First-principles data

With LAK, we obtain for SrZn2 (Imma) (r2SCAN structure, axes a < c < b) a mean Fermi velocity vF of 5.74 ×10⁵ m/s.
With HSE06, we obtain for LiMg2Tl (Fm-3m) (r2SCAN structure) (remark: the lattice has imaginary phonons at 295 K in one or more functionals) a specific Sharvin conductance, (001) plane of 0.319 ×10¹⁵ S/m², a specific Sharvin conductance, (110) plane of 0.318 ×10¹⁵ S/m² and a specific Sharvin conductance, (111) plane of 0.315 ×10¹⁵ S/m².
With r²SCAN+rVV10, we obtain for a free-standing (0001) film of 2 cation layers cut from hexagonal (P-3m1) La2O3 (indexed on a 3.9 × 3.9 × 6.1 Å cell, bare) (remark: not checked against measurements) a layer-averaged cation Bader charge (cation layer 1 from the surface, mean of top and bottom) of 2.08 e.
With LDA on r²SCAN geometries, we obtain for the I2 stacking fault on (0001) in Be (P63/mmc) (remark: not checked against measurements) a fault energy per unit area of 499 mJ/m².
With rev-vdW-DF2, we obtain for the reaction AlH3(N(CH3)3)* → AlH2(N(CH3)3)* + H* on Al-terminated RuAl(100) precovered with 22.3 Ru per nm² (1.07 nm² cell) (remark: this method missed its lab check on clean surfaces' barriers; the layer is metastable) an energy of the activated complex relative to the reactant in the gas phase of -5.59 eV and a transition-state destabilization relative to the clean surface, both energies referenced to the gas (positive = less stable) of -4.36 eV.
Calculations on ZrO2, tetragonal, S.G. P42/nmc (clamped to the polar phase's (111) plane at -1% biaxial strain, in its own lowest orientation) with LDA (remark: the same calculation in r2SCAN+rVV10 missed its lab check) yield an energy difference from the polar Pca2_1 film, E − E_film(Pca2_1) of 5.4 meV per formula unit.
Calculations on the F-transfer step from adsorbed AlF2 to the Ru(0001) surface, AlF2* → AlF* + F* with r²SCAN+rVV10//rev-vdW-DF2 (remark: this method puts whole depositions too far uphill) yield a reaction energy with each species adsorbed separately of 0.77 eV.
With r²SCAN, we obtain for an O atom (bonded to 1 In, 1 Ga and 1 Zn; 3.44 Å from the defect) at interstitial H (charge +1; as a hydroxyl; nearest metals Zn at 2.4 Å, Zn at 2.5 Å, In at 2.6 Å, Ga at 2.9 Å and In at 3.0 Å) in melt-quenched amorphous InGaZnO4 (quench rate 3 K/ps) (remark: such values missed their lab check; a learned potential made the glass; includes a lasting rearrangement of the glass) a nuclear quadrupole coupling constant C_Q of ¹⁷O of 4.11 MHz and an EFG asymmetry parameter η of 0.26.
With HSE06 on r²SCAN geometries, we obtain for an O atom (bonded to 1 In, 1 Ga and 1 Zn; 2.73 Å from the defect) at an O vacancy holding two H (charge 0; as two H on metals; the missing O was bonded to 2 In and 1 Zn; nearest metals In at 2.0 Å, Zn at 2.3 Å, In at 2.4 Å, Ga at 2.8 Å and Ga at 3.4 Å) in amorphous phase of In-Ga-Zn-O with 3:2:1 cation stoichiometry (remark: such values missed their lab check; a learned potential made the glass) a nuclear quadrupole coupling constant C_Q of ¹⁷O of -3.93 MHz.
With r²SCAN on r²SCAN+rVV10 geometries, we obtain for a surface O atom (bonded to 3 Mo, and to Si of the adsorbate; 0.2 Å above the adsorbate-free surface's top heavy atom; one of 2 alike) beside reacted trisilylamine (split into H6NSi3 (on Mo and O) and 3 × H (on Mo)) on Mo(110), with half a layer of O in threefold hollows (2×1) (coverage 0.89 per nm²) (remark: other products may be lower) a ground-state Bader charge of O of -1.42 e, an O Bader charge (core-hole state, incl. hole charge) of -0.91 e and a difference between the highest and lowest initial-state O 1s shifts of like atoms of 0.05 eV.
With rev-vdW-DF2//r²SCAN+rVV10, we obtain for the etch step (*Si)SiCl3 → *SiCl + SiCl2(g) (SiCl2 leaving; once the site has reacted with 2 Cl2; Ge in place of one of the site's Si neighbours) on silicon (100)-(2×1) with a single chlorine on each dimer atom (1.18 nm² cell) (remark: not checked against measurements; includes the strain of a crowded layer) a ΔEr to the separated products at the best site found of 0.53 eV and a ΔE_rxn (to adsorbed products) of 0.43 eV.
Calculations on Cu on Zr's site in HfZrO4 (P-1) (an ordered alloy, with the pure elements as reservoirs) with HSE06 (remark: a hybrid suits this metal reservoir poorly; not checked against measurements) yield an energy of defect formation with the Fermi level at the gap centre of 9.43 eV, a defect charge state q (EF at midgap) of -2 e, an energy of formation for net charge +3 with the electron chemical potential at the VBM of 10.08 eV, an energy of formation for net charge +2 with the electron chemical potential at the VBM of 10.70 eV, an energy of formation for net charge +1 with the electron chemical potential at the VBM of 11.35 eV and an energy of formation for net charge -1 with the electron chemical potential at the VBM of 13.44 eV.
With r²SCAN+rVV10 on rev-vdW-DF2 geometries, we obtain for an ordered monolayer of the thiol C18H38S (R-SH → RS* + ½ H2, R = octadecyl) on clean Au(111) (5.49 molecules per nm², 2 per cell) (remark: this kind of calculation missed its lab check; without the metal adatoms that real thiolates bind; such changes were mostly too negative; without the herringbone reconstruction) a coating-induced work function change of -1.55 eV.
With rev-vdW-DF2, we obtain for the reaction cyclo[CH(SiI2)CHCHCHCH]* → cyclo[CH(SiI)CHCHCHCH]* + I* on Si-terminated TaSi2(10-12) (remark: this method missed its lab check; the surface itself rearranges) an ETS − EIS, with the adsorbed reactant as initial state of 0.22 eV.
With r²SCAN+rVV10, we obtain for a shorted capacitor of tetragonal (P4mm) BaTiO3 (001) between Ru-ended RuAl(001) electrodes (17 cation planes thick, ending in TiO2, CsCl-type RuAl strained to fit the film, abrupt single-domain model, planes counted from the interface that the polarization points away from) (remark: not checked against measurements; the electrode is strained by up to 5.9%) a cation ⟨q_Bader⟩ in cation layer 13 of 2.30 e, a cation ⟨q_Bader⟩ in cation layer 14 of 1.56 e, a cation ⟨q_Bader⟩ in cation layer 15 of 2.29 e, a cation ⟨q_Bader⟩ in cation layer 16 of 1.57 e and a cation ⟨q_Bader⟩ in cation layer 17 of 2.02 e.
Calculations on a Vac_Al center in Os2Al3 (I4/mmm) (the 2a Al site) with r²SCAN yield a point-defect relaxation volume from a 245-site supercell calculation of -3.6 Å3 and a vacancy-to-nearest-Os distance of 2.65 Å.